First-principles data

DFT (PBEsol) predicts that Cs₂SnBr₄Cl₂ (space group #139) (constrained to the Rb₂SnBr₄Cl₂ lattice) has an εs of 6.3.
DFT (PBE) predicts that Cd₄SSeTe₂ (space group #10) has an electronic density of states near the Fermi level (within about 0.2 eV) of 0.266 states/eV per atom, a Hill-averaged shear modulus GH of 22.72 GPa and a Young's modulus E in the Hill approximation of 59.85 GPa.
DFT (PBEsol) predicts that LaLuSc2O6 (space group R32) has a volume per atom of 12.5 Å³/atom.
DFT (PBEsol) predicts that Co₃NiSi₈ (space group #12) (under biaxial strain of +1% in the (001) plane) has a distance from nickel to the furthest atom in its first coordination sphere of 2.340 angstrom and an ε⊥ (normal to the (001) plane) of -1.002 %.
CHGNet 0.3.0 (machine-learned potential) predicts that MnInO3 (space group R3m) (remark: not the ground state) has an elastic modulus C44 of 53.25 GPa, a νH of 0.353, a longitudinal sound velocity vl (polycrystalline) of 5.762 km s⁻¹, a vt (polycrystal) of 2.749 km s⁻¹ and a Debye temperature from elastic constants of 399.5 K.
DFT (PBEsol) predicts that BaZrIn₃Sn₃ (space group #99) has an electronic density of states near the Fermi level (within about 0.2 eV) of 0.609 states/eV per atom.
PET-OMAD-S (machine-learned potential) gives GeSi₂N₄ (space group #6) (under biaxial strain of -1.2% in the (100) plane) an energy difference ΔE with respect to the unstrained lattice of 4.143 meV per atom and an average in-plane stress (σxx + σyy)/2 (tensile > 0) of -5.011 GPa.
DFT (PBEsol) predicts that Ni (space group #229) (remark: doubtful: the cell is unstable against strain in DFT) has an elastic modulus C11 of 166.8 GPa, an elastic modulus C12 of 244.1 GPa and an elastic modulus C44 of 172.1 GPa.
DFT (PBEsol) predicts that GeSiO₄ (space group #14) (+0.75% uniaxial deformation along [001]) has an electron effective mass m* of 0.35 m₀.
LAK predicts that La₂AgInSb₄ (space group #115) has an electronic density of states near the Fermi level (within about 0.2 eV) of 0.321 states/eV per atom.
DFT (PBEsol) predicts that OsGa₃ (space group #136) has an electron effective mass m* of 0.57 m₀.
DFT (r2SCAN) predicts that CoAu₂CuSn₄ (space group #10) has a volume per atom of 19.9 Å³/atom.
RPBE gives CuAu-ordered GaAlN₂ (space group #115) (under biaxial strain of -2% in the (001) plane) a volume per atom of 11.2 Å³/atom.
PBE+D3 predicts that a 2D sheet of GaTe (uniaxially strained by +1.5% along a shortest lattice vector) has a computed smallest valence-to-conduction band gap at the same k-point of 1.898 eV.
DFT (PBEsol) gives SD-Li₂PNO₂ (under biaxial strain of +1% in the (010) plane) a volume per atom of 9.7 Å³/atom.
PBE+D3(BJ) predicts that Mo₂SSe₃ (space group #187) has a formation energy of -0.75 eV atom⁻¹.